Computed values

Crystal	Space group	Case	Theory	Remark	Result
cotunnite HfO2	-	Cu_i	r²SCAN, against HSE06's band edges	-	defect's donor level, below the conduction-band bottom 0.03 eV; defect's deepest level, from the nearer band edge 1.87 eV
PbPtTeO6	No. 163	N_O	r²SCAN, against HSE06's band edges	-	defect's donor level, below the conduction-band bottom 2.70 eV; defect's deepest level, from the nearer band edge 1.45 eV; dopant acceptor level above the valence-band top 1.73 eV
TaBr3Cl	C2/m	interstitial H	r²SCAN+rVV10, against HSE06's band edges	relaxed again to an a axis 11% shorter than its try's	defect's donor level, below the conduction-band bottom 0.91 eV; defect's acceptor level, above the valence-band top 1.54 eV; defect's deepest level, from the nearer band edge 0.91 eV; formation energy of interstitial H⁺ at the valence-band top 0.36 eV
B3As2P	No. 44	H_i	r²SCAN, against HSE06's band edges	-	defect's donor level, below the conduction-band bottom 0.87 eV; defect's deepest level, from the nearer band edge 0.87 eV; defect's acceptor level, above the valence-band top 0.92 eV; formation energy of interstitial H⁺ at the valence-band top 2.38 eV
Sc4Hf3O12	P1	interstitial Cu	r²SCAN, against HSE06's band edges	-	defect's donor level, below the conduction-band bottom 1.17 eV; defect's deepest level, from the nearer band edge 2.40 eV; defect's acceptor level, above the valence-band top 4.84 eV
ZnP2	No. 92	Si_P	r²SCAN, against HSE06's band edges	-	defect's donor level, below the conduction-band bottom 1.86 eV; defect's acceptor level, above the valence-band top 0.81 eV; defect's deepest level, from the nearer band edge 0.81 eV; peak energy of the acceptor's emission 1.18 eV; defect's classical barrier to capture 2.18 eV
pure-silica zeolite A (SiO2)	-	H_i	r²SCAN, against HSE06's band edges	-	defect's donor level, below the conduction-band bottom 2.87 eV; defect's deepest level, from the nearer band edge 2.87 eV; defect's acceptor level, above the valence-band top 4.50 eV; formation energy of interstitial H⁺ at the valence-band top, from H2 gas -1.57 eV
CaZnGeO4	Pnma	Co on Zn's site	r²SCAN, against HSE06's band edges	-	defect's donor level, below the conduction-band bottom 2.54 eV; defect's deepest level, from the nearer band edge 1.90 eV
LiNbO3-type ZnGeO3	-	Li_i	a hydrogen-like model (on r²SCAN's band mass)	a hydrogen-like estimate	defect's donor level, below the conduction-band bottom 0.01 eV; defect's deepest level, from the nearer band edge 0.01 eV
Bi3NbO7	No. 20	H_i	r²SCAN, against HSE06's band edges	-	defect's donor level, below the conduction-band bottom 0.43 eV; defect's deepest level, from the nearer band edge 0.43 eV; defect's acceptor level, above the valence-band top 2.61 eV; formation energy of interstitial H⁺ at the valence-band top, from H2 gas -1.50 eV
RbGa3O5	R-3c	interstitial H	a hydrogen-like model (on r²SCAN's band mass)	a hydrogen-like estimate	defect's donor level, below the conduction-band bottom 0.03 eV; defect's deepest level, from the nearer band edge 0.03 eV
ordered SnSe0.75S0.25	No. 6	H_i	r²SCAN+rVV10, against HSE06's band edges	-	defect's donor level, below the conduction-band bottom 0.22 eV; defect's acceptor level, above the valence-band top 0.77 eV; defect's deepest level, from the nearer band edge 0.22 eV; formation energy of interstitial H⁺ at the valence-band top 0.91 eV
NbTeSI2	No. 2	H_i	r²SCAN+rVV10, against HSE06's band edges	-	defect's donor level, below the conduction-band bottom 1.13 eV; defect's acceptor level, above the valence-band top 0.74 eV; defect's deepest level, from the nearer band edge 0.74 eV
ordered Ga0.75Al0.25N	No. 36	C_N	r²SCAN+rVV10, against HSE06's band edges	-	defect's donor level, below the conduction-band bottom 3.26 eV; defect's acceptor level, above the valence-band top 1.19 eV; defect's deepest level, from the nearer band edge 1.19 eV; peak energy of the acceptor's emission 2.14 eV; defect's classical barrier to capture 2.46 eV
BaYCuSe3	Cmcm	interstitial H	r²SCAN, against HSE06's band edges	-	defect's donor level, below the conduction-band bottom 0.57 eV; defect's acceptor level, above the valence-band top 1.24 eV; defect's deepest level, from the nearer band edge 0.57 eV
Rb2Zn3S4	No. 72	P_S	r²SCAN+rVV10, against HSE06's band edges	-	defect's donor level, below the conduction-band bottom 2.80 eV; dopant acceptor level above the valence-band top 1.54 eV; defect's deepest level, from the nearer band edge 1.54 eV